DFT results

- α-Ta2C (#164), -1.5% (0001) biaxial strain, out-of-plane dimension fixed: DFT (LDA) lowest optical phonon at the zone centre (negative if imaginary) 137.1 cm⁻¹
- ZrTiO4 (#65), -0.8% (100) biaxial strain: PET-OMAD-S (machine-learned potential) lowest optical phonon at the zone centre (negative if imaginary) -125.4 cm⁻¹
- GeSSe, freestanding sheet: PET-OMAD-S (machine-learned potential) lowest optical phonon at the zone centre (negative if imaginary) 143.4 cm⁻¹
- CuPtNiGa (#216): MACE-MPA-0 (machine-learned potential) lowest optical phonon at the zone centre (negative if imaginary) 124.1 cm⁻¹